Simulation summary

Compound & Space group & System & Functional & Result \\
\hline
TiNi2Al3 & P-3m1 & - & LDA & atomic volume 13 Å^3/atom \\
Pt$_7$Sn & Fm-3m, #225 & - & r2SCAN & unit cell dimension a 7.966 Å; ρ$_{calc}$ 19.50 g/cc; mean nearest-neighbour distance 2.816 Å \\
chalcopyrite CuInS$_2$ & - & under biaxial strain of -2% in the (100) plane & r2SCAN & ΔE vs. the undeformed cell 4.087 meV per atom; mean biaxial stress (tension positive) -1.560 GPa \\
Ba$_2$MgF$_6$ & I4/mmm, #139 & under biaxial strain of +0.75% in the (001) plane & B1WC & calculated band gap 8.7 eV \\